Formula & Space group & Theory & Volume [Å³/atom] \\
\hline
Zn4Ge5As6Te & F-43m & DFT-r2SCAN & 23 \\
Ca2PdAs & Cmcm & DFT-r2SCAN & 26 \\